Simulation summary

Q: What does TPSS give for AgGaSe2O8 [C2/m] (remark: doubtful: it includes the strain energy of another functional's geometry)?
A: The energy of formation is -0.73 eV/atom.

Q: What does DFT-LDA give for Hf2MnIr2NiAl2 [P-4m2] (remark: doubtful: it includes the strain energy of another functional's geometry)?
A: The energy of formation is -0.78 eV/atom.

Task: estimate the DFT (PBEsol) result for SnHgNa2SSe3 [Cm].
Answer: shear modulus (Hill average) 7.85 GPa, Young's modulus (Hill average) 21.48 GPa, Poisson's ratio (Hill average) 0.368, longitudinal speed of sound in a polycrystal 2.762 km/s and transverse speed of sound in a polycrystal 1.261 km/s

Task: estimate the HSE06 hybrid DFT result for K2SnBr6 [I4/m] (on the lattice of K2GeBr6).
Answer: mean electron mass 0.46 m_e

Task: estimate the MN15 result for 3R-WS2 [R3m] (+1.5% shear strain between [1-100] and [11-20]).
Answer: calculated band gap 3.10 eV
In the lab, unstrained WS2 (3R, R3m) shows an optical gap of 2.07 eV.

Task: estimate the DFT (PBEsol) result for Sn6AgNi [R-3].
Answer: density of states within about 0.2 eV of the Fermi level 0.439 states/eV per atom

Q: What does MACE-MPA-0 (machine-learned potential) give for KAu2P [I-42d] (-1.5% biaxial strain in the (001) plane) (remark: doubtful)?
A: The energy relative to the unstrained cell is 0.608 meV/atom and the mean in-plane stress, positive in tension is -0.211 GPa.

Q: What does PET-OMat-S (machine-learned potential) give for Al2Pd5Y [I4/mmm] (pressurized to 10 GPa)?
A: The volume is 15.0 Å³/atom.

Task: estimate the SevenNet-l3i5+D3(BJ) (machine-learned potential) result for C12H8AuN5O3 [C2].
Answer: volume 10.7 Å³/atom

Q: What does DFT-LDA give for Zn2CdSTe2 [C222] (under biaxial strain of +2% in the (001) plane, other dimensions fixed)?
A: The density of states within about 0.2 eV of the Fermi level is 0.024 states/eV per atom, the energy relative to the unstrained cell is 7.664 meV/atom and the mean in-plane stress, positive in tension is 2.484 GPa.

Q: What does DFT (PBEsol) give for CuV2Si [Ama2]?
A: The density of states within about 0.2 eV of the Fermi level is 0.863 states/eV per atom.

Task: estimate the r2SCAN+D3(BJ)-ATM result for Nb8Cu [I4/mmm].
Answer: calculated band gap 0.00 eV

Task: estimate the MACE-MPA-0 (machine-learned potential) result for Co2NiAg3 [P3m1].
Answer: volume 14.7 Å³/atom

Q: What does HSE06 hybrid DFT give for Mo3HfSe2Te6 [P3m1] (remark: doubtful: it includes the strain energy of another functional's geometry)?
A: The energy of formation is -0.53 eV/atom.

Task: estimate the LAK result for AlIrTcTa [P-43m].
Answer: volume 15.3 Å³/atom

Q: What does PET-MAD-S 1.6 (machine-learned potential) give for B2Al3NP4 [R3m] (remark: without LO-TO splitting)?
A: The top optical phonon is 730 cm-1.

Task: estimate the HSE06 hybrid DFT result for InKPo [P21/m] (remark: doubtful: the k-points may have missed a band edge, or a crossing of bands).
Answer: calculated band gap 0.21 eV

Task: estimate the PET-OMat-S (machine-learned potential) result for NiFe13 [Amm2] (remark: without LO-TO splitting).
Answer: top optical phonon 310 cm-1

Q: What does MVS give for copper aluminate spinel (+1% strain along [001], no Poisson relaxation)?
A: The density of states within about 0.4 eV of the Fermi level is 0.418 states/eV per atom, the spin polarisation near the Fermi level is -99.53 % and the largest spin moment on one atom is 0.673 μB.

Q: What does r2SCAN meta-GGA give for MgIn2Se2Te2 [C2] (-2.4% biaxial strain in the (001) plane)?
A: The hole mass (harmonic mean over directions) is 0.295 m_e, the energy relative to the unstrained cell is 7.697 meV/atom and the mean in-plane stress, positive in tension is -1.598 GPa.

Q: What does DFT-LDA give for CoLa [P63/mmc] ((0001) in-plane biaxial strain of +0.5%)?
A: The density of states within about 0.2 eV of the Fermi level is 0.742 states/eV per atom, the mean Fermi velocity is 3.437 10⁵ m/s, the spin polarisation near the Fermi level is -1.46 %, the largest spin moment on one atom is 0.604 μB, the energy relative to the unstrained cell is -13.69 meV/atom and the mean in-plane stress, positive in tension is 0.636 GPa.

Q: What does r2SCAN meta-GGA give for Ir3UB2 [P6/mmm] (+1% uniaxial deformation along [0001]) (remark: doubtful; without LO-TO splitting)?
A: The top optical phonon is 612 cm-1.

Q: What does DFT (PBEsol) give for AlNaAsH [P63mc]?
A: The bulk modulus is 37 GPa.

Q: What does vdW-DF3-opt1 give for cadmium cyanamide (CdCN2) [R-3m] ((0001) in-plane biaxial strain of -2.4%)?
A: The hole mass (harmonic mean over directions) is 0.785 m_e, the energy relative to the unstrained cell is 6.634 meV/atom and the mean in-plane stress, positive in tension is -3.357 GPa.

Q: What does r2SCAN meta-GGA give for Ag3TeSe4 [Pm-3m] (C2/m site ordering, fraction of unlike pairs = 50%)?
A: The volume is 22.0 Å³/atom.

Q: What does PET-OMat-S (machine-learned potential) give for MgNa2SiSe4 [I-42m]?
A: The bulk modulus is 31 GPa.

Q: What does DFT (PBEsol) give for RuHf2Ge2 [P4/mbm] (remark: without LO-TO splitting)?
A: The top optical phonon is 289 cm-1.

Q: What does GFN1-xTB (tight binding) give for PbSiGe6 [I-4] ((110) in-plane biaxial strain of -2.25%)?
A: The calculated band gap is 0.00 eV.

Q: What does MACE-MPA-0 (machine-learned potential) give for Pt2BaSb2 [I4/mmm] (remark: without LO-TO splitting)?
A: The top optical phonon is 144 cm-1.

Q: What does HSE06 hybrid DFT give for RuNbLiSi [F-43m]?
A: The calculated band gap is 0.86 eV.

Task: estimate the MACE-MPA-0 (machine-learned potential) result for Li2BaO2 [I41/amd] (remark: without LO-TO splitting).
Answer: top optical phonon 734 cm-1

Q: What does r2SCAN meta-GGA give for In4Al2La3 [C2/m]?
A: The bulk modulus is 56 GPa.